First-principles data

Q: What does r2SCAN+rVV10 give for Ge4S2SeTe in Pm?
A: The calculated band gap E_g is 0.85 eV.

Task: estimate the HSEsol result for tetragonal SnZnSe2 in P4mm, no. 99 (under 2 GPa pressure).
Answer: calculated band gap E_g 0.00 eV

Q: What does r2SCAN+rVV10 give for trigonal PbSnCSe in P3m1, no. 156 (remark: doubtful: so small a gap may close between the k-points)?
A: The calculated band gap E_g is 0.06 eV.

Q: What does PBE give for hexagonal silver(I) oxide (uniaxial [11-20] strain of -2%)?
A: The calculated band gap E_g is 0.00 eV.
When unstrained Ag2O (Pn-3m) is measured, the band gap is 1.2 eV (300 K).